{"compound": "Sc4ZrPt5", "space_group": "P4/mmm", "method": "r2SCAN", "interband ε2 at 0.5 eV": 37, "interband ε2 at 0.75 eV": 15, "interband ε2 at 1 eV": 11, "interband ε2 at 1.25 eV": 13, "interband ε2 at 1.5 eV": 9.7, "interband ε2 at 2 eV": 7.4}
{"compound": "La3AuZn3", "space_group": "Imm2", "method": "r2SCAN", "interband ε2 at 3 eV": 6.5, "interband ε2 at 5 eV": 6.8}
{"compound": "TaFe2Ir", "space_group": "P4/mmm", "method": "r2SCAN", "interband ε2 at 3 eV": 20, "interband ε2 at 5 eV": 12}
{"compound": "Zr6Pt7Al16", "space_group": "Fm-3m", "method": "r2SCAN", "interband ε2 at 0.5 eV": 38, "interband ε2 at 0.75 eV": 20, "interband ε2 at 1 eV": 21, "interband ε2 at 1.25 eV": 20, "interband ε2 at 1.5 eV": 21, "interband ε2 at 2 eV": 18}